First-principles data

- AgF3 [P6322], on the lattice of CuF3: WC computed VBM–CBM gap 0.00 eV
- Hg1 Ni2 Sc3 [#123]: HSE06 computed VBM–CBM gap 0.00 eV
- In1 S3 Sc1 [#11], uniaxial ε_[010] = +1.5%, ε⊥ = 0: HSE06+D3 computed VBM–CBM gap 2.84 eV
- Al1 Cs2 F5 [#123]: HSE06 computed VBM–CBM gap 7.63 eV
- L21 TaFe2Al, +0.8% biaxial strain parallel to (110): r²SCAN computed VBM–CBM gap 0.65 eV
- Ag1 Cs4 I3 [#65], pressurized to 2 GPa: AM05 computed VBM–CBM gap 2.33 eV
- Pb2 S1 Se1 Sn1 Te1 [#44]: r²SCAN computed VBM–CBM gap 0.40 eV
- CrHfAs2 [P-3m1]: HSE06 computed VBM–CBM gap 0.00 eV
- Co1 N1 [#216], pressurized to 3 GPa: PBEsol+DMFT computed VBM–CBM gap 0.00 eV
- N3 Ta1 V2 [#157]: HSE06 computed VBM–CBM gap 0.00 eV
- RbCdSbBr3Cl3 [P1], +1.6% uniaxial strain along [100]: HSE06 computed VBM–CBM gap 3.95 eV
- Ba1 Ge6 Ir2 Sr1 [#38]: TPSS computed VBM–CBM gap 0.00 eV
- Li2 Nb5 O16 Ta1 [#1]: r²SCAN+D3(BJ) computed VBM–CBM gap 3.41 eV
- CsRbOsO2F4 [Cm], -1.5% biaxial strain in the (001) plane: optB88-vdW computed VBM–CBM gap 1.27 eV
- Al2 Cl1 I1 Te2 [#1]: HSE06+D3(BJ) computed VBM–CBM gap 2.57 eV
- Sc1 Zr3 [#123]: r²SCAN+SOC computed VBM–CBM gap 0.00 eV
- AuIn3P2Se2 [P-4m2]: HSE06 computed VBM–CBM gap 0.26 eV
- Ge2 Rh4 Zn1 [#123]: HSE06 computed VBM–CBM gap 0.00 eV
- As1 Ca2 Cs1 Rb1 Sb1 [#99]: HSE06 computed VBM–CBM gap 2.13 eV
- Hg1 S3 Se1 Zn3 [#160]: B3LYP computed VBM–CBM gap 1.87 eV
- Ca1 S1 Se1 Sr1 [#160]: LDA (remark: doubtful: the result may owe much to the strain of another method's geometry) computed VBM–CBM gap 2.02 eV
- Pd1 Ti1 [#123]: r²SCAN computed VBM–CBM gap 0.00 eV
- D022 NbPd3 [I4/mmm], -0.5% biaxial strain in the (110) plane: r²SCAN computed VBM–CBM gap 0.00 eV
- K2Cd2SSe2 [C2/m]: HSE06 computed VBM–CBM gap 2.31 eV
- Au3 Y4 Zn1 [#123]: AM05 computed VBM–CBM gap 0.00 eV
- Cd2 Cl3 I1 [#8]: DD-r²SCANH computed VBM–CBM gap 4.53 eV
- In2 Pt1 [#225], +1.5% shear, axes [110] and [001]: HSE06 computed VBM–CBM gap 0.00 eV
- Hf1 N2 Ti2 [#71], pressurized to 10 GPa: PBEsol computed VBM–CBM gap 0.00 eV
- Ir3 La1 Rh2 [#191]: HSE06 computed VBM–CBM gap 0.00 eV
- Al1 Cs1 H6 Na1 Rb1 [#216], biaxially strained by +1% in the (001) plane, cell otherwise fixed: HISS computed VBM–CBM gap 3.69 eV
- Ir1 La1 [#194]: r²SCAN computed VBM–CBM gap 0.00 eV
- Cu4 Te4 Ti1 [#121], pressurized to 2 GPa: HSE06 computed VBM–CBM gap 1.56 eV